Simulation summary

At the transition-state theory on r2SCAN+rVV10 level, the reaction imidazole → C3H3N2* + H* (by C-H scission, with the H going to the surface's N) on clean TiN(100) surface (1.16 nm² slab cell, gas phase at 10 Pa) (remark: this method missed its lab check on sticking probabilities; its electronic state is in doubt; with estimated vibrations) shows a log10(ν / s⁻¹) of the reaction out of the adsorbed state at 250 °C of 12.5 and a common logarithm of the forward reaction rate coefficient (per second, from the adsorbed state) at 250 °C of 3.2.